Crystal, Symmetry, Case, Theory, Remark, Result, experiment
GeSi3O8, P2/m, +1% biaxial strain in the (010) plane, PBEsol, -, average volume per atom 8.4 Å³/atom, -
O3-type sodium cobalt oxide, -, -, r²SCANh, -, calculated bandgap 3.20 eV, -
W₃ReS₄Se₄, "P3m1, trigonal", ε_biax = -1% in the (0001) plane, PBE+D3(BJ), -, average volume per atom 18.1 Å³/atom, -
Hf₃ZrO₈, "P4̄2m, tetragonal", ε_biax = +2% in the (001) plane, PET-MAD-S 1.6 (machine-learned potential), -, elastic strain energy 16.12 meV per atom; mean biaxial stress (tension positive) 11.24 GPa, -
ZrTiSi₂, "P2₁/m, monoclinic", ε_biax = -1.5% in the (100) plane, PET-OMat-S (machine-learned potential), -, average volume per atom 16.1 Å³/atom, -
rock salt niobium(IV) carbide, "Fm3̄m, cubic", -, PBEsol, -, bulk elastic modulus 322 GPa, bulk modulus 296 GPa
LiBGeO₄, "I4̄, tetragonal", "(001) in-plane biaxial strain of +2.4%, no out-of-plane cell relaxation", r²SCAN+D3(BJ), -, calculated direct band gap 5.713 eV, -
ReNCl4, I4, -, r²SCAN+rVV10, -, average volume per atom 22.4 Å³/atom, -
klockmannite copper monoselenide, -, ε_biax = +3% in the (0001) plane, PBEsol, -, electronic DOS in a window of about ±0.4 eV centered on the Fermi energy 0.396 states/eV per atom; elastic strain energy 20.63 meV per atom; mean biaxial stress (tension positive) 5.383 GPa, -
PbZn4SeTe4, R3m, on the lattice of PbCd4SeTe4, PBEsol, -, calculated direct band gap 0.166 eV, -
γ-gallium(II) selenide, -, ε_biax = -3% in the (0001) plane, PET-OMat-S+D3(BJ) (machine-learned potential), -, elastic strain energy 17.07 meV per atom; mean biaxial stress (tension positive) -3.970 GPa, -
YCd₄PO₄, "P4/mmm, tetragonal", -, rev-vdW-DF2, "doubtful: the k-mesh, or the interpolation on it, may be too coarse", DOS at EF 0.013 states/eV per atom, -
SnZrO3, P4mm, -, r2SCAN, -, calculated direct band gap 2.408 eV, -
InGaSSe, "P6̄m2, hexagonal", ε_biax = +1% in the (0001) plane, PBE+D3(BJ), -, calculated bandgap 0.43 eV, -
Co₂Mn₃SbO₈, "R3̄m, rhombohedral", -, PBE+U, -, magnetic moment per atom 0.57 μB/atom, -
TiPb2TaO6, P4/mmm, at 12 GPa, MACE-MPA-0 (machine-learned potential), -, average volume per atom 12.4 Å³/atom, -
MgZn₅S₆, "Cm, monoclinic", +3% uniaxial deformation along [001], PET-MAD-S 1.6+D3(BJ) (machine-learned potential), -, elastic strain energy 4.096 meV per atom; axial stress under uniaxial loading (tensile positive) 2.261 GPa, -
KScTi₂O₆, "P4/mmm, tetragonal", -, MACE-MPA-0+D3(BJ) (machine-learned potential), -, isotropic shear modulus μ (Hill approximation) 69.60 GPa; Hill Young's modulus EH 185.9 GPa; second-order elastic constant C11 310.3 GPa; second-order elastic constant C12 124.5 GPa; second-order elastic constant C13 103.0 GPa; second-order elastic constant C33 421.3 GPa, -
H₄MgCdO₄, -, "ultrathin sheet, +1% in-plane biaxial strain", PBEsol, doubtful, hole effective mass (harmonic mean over directions) 1.153 m_e, -
CaCu5-type lanthanum pentanickel, -, at p = 8 GPa, WC, -, electronic DOS in a window of about ±0.2 eV centered on the Fermi energy 1.177 states/eV per atom, -
Pb₂CuH₆, "I4/mmm, tetragonal", -, PBEsol, -, average volume per atom 10.5 Å³/atom, -
WMoS₄, "P6̄m2, hexagonal", at p = 1 GPa, LDA, without LO-TO splitting, top zone-centre optical mode 475 cm^-1, -
Ga₃SbN₄, "Cm, monoclinic", -, PBEsol, doubtful: the gap is so narrow that the bands may be inverted, effective mass of electrons 0.35 m_e, -
Sr₂HfTaO₆, "P4/mmm, tetragonal", -, PBE, without LO-TO splitting, top zone-centre optical mode 757 cm^-1, -
SrFePt, "Imma, orthorhombic", +1.2% uniaxial deformation along [100], PBEsol, -, magnetic moment per atom 0.88 μB/atom, -
Nb₃MoS₈, "Pmm2, orthorhombic", "+2% uniaxial deformation along [001], cell otherwise fixed", rev-vdW-DF2, doubtful, electronic DOS in a window of about ±0.4 eV centered on the Fermi energy 0.575 states/eV per atom, -
AlInGa2O6, P-3m1, -, PBEsol, -, effective mass of electrons 0.24 m_e, -
Ag2Ga, P-62m, -, PBE+D3(BJ), doubtful, DOS at EF 0.354 states/eV per atom, -
Mg₂Hg₂SeTe₃, "Fmm2, orthorhombic", -, PET-OMAD-S (machine-learned potential), -, isotropic shear modulus μ (Hill approximation) 10.70 GPa; Hill Young's modulus EH 29.41 GPa; ν_VRH 0.374; longitudinal wave speed cL in a polycrystal 3.011 km s⁻¹; polycrystalline shear wave velocity 1.350 km s⁻¹; θD from the mean sound velocity 142.5 K, -
elemental iron (Fe), "Fm3̄m, cubic", ε_biax = +4.5% in the (110) plane, r2SCAN, -, magnetic moment per atom 2.62 μB/atom, unstrained Fe (Im-3m): saturation moment per atom 2.22 μB (bulk)
MoTiSSe₃, "P3m1, trigonal", at p = 3 GPa, rev-vdW-DF2, -, average volume per atom 18.9 Å³/atom, -
In₄B₂P₅As, "Pm, monoclinic", -, PBE, -, average distance from the B site to its 4 nearest neighbors 2.114 Å, -